Simulation summary

Compound & Space group & Case & Method & Remark & Formation energy from the elements [eV atom⁻¹] & experimental value \\
\hline
Hf$_{2}$MnSe$_{3}$S$_{3}$ & #8 & - & DFT (LDA) & doubtful: it includes the strain energy of another functional's geometry & -1.19 & - \\
Co$_{3}$Pd$_{2}$Ge$_{3}$ & #156 & - & DFT (LDA) & - & -0.06 & - \\
PbRhF$_{6}$ & #148 & - & SevenNet-l3i5 (machine-learned potential) & - & -1.91 & - \\
FeMoCo$_{16}$ & #12 & - & DFT-PBEsol & - & 0.04 & - \\
Zr$_{3}$NbAl$_{2}$C$_{2}$ & #156 & - & DFT (r2SCAN) & - & -0.73 & - \\
LaMnNP & #129 & FM & TM & doubtful: it includes the strain energy of another functional's geometry & -1.23 & - \\
V3RuNi3Si5 & R3m & - & MACE-MPA-0 (machine-learned potential) & - & -0.22 & - \\
K$_{2}$NbVS$_{4}$ & #187 & - & TM & - & -1.22 & - \\
Pb$_{2}$Sn$_{2}$MgTe$_{5}$ & #160 & - & PET-OMat-S (machine-learned potential) & - & -0.44 & - \\
Ga$_{4}$Al$_{2}$AsSb$_{5}$ & #5 & - & hybrid DFT (HSE06) & - & -0.29 & - \\
Pt$_{2}$CuAl & #123 & - & hybrid DFT (HSE06) & - & -0.85 & - \\
Zr$_{2}$Br$_{5}$Cl & #38 & - & r²SCAN+D3(BJ) & - & -1.85 & - \\
TiB$_{2}$ & #166 & - & rMS-RPBEl & - & -0.68 & TiB2 (P6/mmm): formation enthalpy = -77.4 kcal/mol (298 K, oxygen bomb calorimetry) \\
TiCo$_{2}$Ni & #119 & - & DFT (r2SCAN) & doubtful & -0.25 & - \\
RhIn$_{2}$ & #69 & - & DFT-PBEsol & doubtful: it relaxed to a cell whose proportions differ from the given one's by over 8% & -0.30 & - \\
Cu4P3Te4 & P-1 & - & DFT-PBEsol & - & -0.03 & - \\
SnZrS$_{2}$Se$_{2}$ & #12 & - & optB88-vdW & - & -1.02 & - \\
Ta$_{2}$IrAl$_{5}$ & #12 & - & DFT (r2SCAN) & - & -0.31 & - \\
KAgZn$_{2}$F$_{6}$ & #123 & - & DFT (LDA) & doubtful: it includes the strain energy of another functional's geometry & -2.26 & - \\
Na5HF4 & C2/m & - & DFT (r2SCAN) & - & -2.45 & - \\
Sc$_{2}$Zr$_{3}$N$_{4}$ & #164 & - & hybrid DFT (HSE06) & doubtful: it includes the strain energy of another functional's geometry & -1.81 & - \\
La$_{3}$Ga$_{4}$Sn$_{2}$ & #12 & - & DFT (r2SCAN) & - & -0.82 & - \\
Pt$_{2}$NiSn & #123 & - & SevenNet-l3i5 (machine-learned potential) & - & -0.39 & - \\
InAl$_{4}$Sb$_{4}$As & #82 & - & DFT-PBEsol & - & -0.15 & - \\